* Al7GaN8 (Cm, no. 8), Al-site Ta, ordered alloy, Wyckoff position 4b, coordinated by 4 N at an average distance of 1.89 Å: hybrid DFT (HSE06) (remark: spin-orbit coupling matters here, and is left out; less sure for a partly filled d or f shell; the host's gap may be too narrow) transition level ε(+1/+2) measured from the VBM 3.29 eV, transition level ε(+1/+2) measured down from the CBM 1.94 eV, transition level ε(0/+1) measured from the VBM 4.00 eV, transition level ε(0/+1) measured down from the CBM 1.23 eV
* dangling bond on an O atom bonded to one Si, near the interface between SiO2 and Si(001), model 3, in a-SiO2 5.4 Å from interface 1, Fermi energy at the Si valence-band edge, against the isolated H2 molecule: HISS (remark: one site in one model; not checked against measurements) E^f (q = 0), H-passivated site as reference 3.19 eV, E^f (q = -1), H-passivated site as reference 3.37 eV
* F-terminated amorphous Al2O3 (7.2 F nm⁻²), F atom (bonded to Al of the surface) of intact adsorbed ClF3, coverage = 0.90/nm2: r²SCAN on r²SCAN+rVV10 geometries (remark: one small patch, and a learned potential made the glass; the surface is metastable, as it has a lower form; partly dissociated, with a bond stretched by over 18%; a bond of the surface opens) ground-state q_Bader(F) -0.71 e, Bader charge of F with the core hole (hole charge included) 0.00 e, gain in QTAIM electron population of the adsorbate due to the core hole (exaggerates the charge transfer) 0.17
* free-standing (100) slab of cubic (Fm-3m) ZrO2 with 6 cation layers, clean surface, symmetry-constrained: r²SCAN+rVV10 (remark: not checked against measurements; keeps its phase only while its symmetry is held) tensile surface stress along the 5.08 Å in-plane lattice vector (compression negative) -6.76 N/m, surface stress ⊥ 5.08 Å cell edge (+ tensile, − compressive) -1.17 N/m, absolute value of the shear surface stress τxy with x parallel to the 5.08 Å lattice vector 0.00 N/m
* H3O⁺-mediated hydrolytic cleavage of the Si–Si bond in the silicon model cluster Si(SiH3)(OH)2-SiH3 in aqueous acid, 3 more waters included explicitly, 1 mol dm⁻³ etchant, proceeds directly with no adduct: ωB97M-V/C-PCM//B3LYP-D4 (remark: this method missed its lab check; probably too high, as the hydronium must stay beside the bond) ΔG‡(25 °C, largest rise from reactants or any earlier minimum) 155.9 kJ/mol, log10(k_Eyring/s⁻¹) per bond at 25 °C with 1 mol/L etchant -14.5
* Si0.5Ge0.5(100)-(2×1):H surface (initially one H per dimer atom) with HF added at a coverage of 0.8 nm⁻², recoil ejection of F from the surface, 8.212 eV F recoil perpendicular to and away from the surface, site 0.76 Å below the outermost atom, 1 F–Si surface bond, cell area 1.22 nm², 0 K, one run: r²SCAN molecular dynamics force pulling the F atom back toward the surface at 64.56 fs 0.42 eV/Å, force pulling the F atom back toward the surface at 81.06 fs 0.20 eV/Å
* underdense amorphous InGaZnO4 of density 5.53 g/cm³, O atom (neighbours Ga at 1.83 Å (which has 5 O), In at 2.11 Å (6 O), In at 2.13 Å (5 O)), melt-quench model no. 2, without defects, 1 eV smearing, energy calibration from the experimental ZnO peak position: LAK with a full core hole on r²SCAN geometries (remark: not checked against measurements; a learned potential made the glass) O K-edge absorption intensity at the top of peak 1 of 4 (as a cross section) 1.06 Mb, O K-edge XAS peak cross-section (peak 2 of 4) 0.63 Mb, O K-edge XAS peak height (absolute cross section, 3rd of 4 peaks) 0.73 Mb, O K-edge XAS peak cross-section (peak 4 of 4) 0.38 Mb
* isolated neutral O–F atom pair, lowest-energy electronic solution found, classical scattering integral over the repulsive part of the pair potential, energy as ECM: scalar-relativistic MP2 (remark: not checked against measurements; the basis may hold a barely bound electron too tightly) elastic momentum-transfer cross section Qm at 100 eV 1.32 Å², elastic momentum-transfer cross section Qm at 300 eV 0.750 Å², elastic momentum-transfer cross section Qm at 1000 eV 0.324 Å², elastic momentum-transfer cross section Qm at 3000 eV 0.114 Å²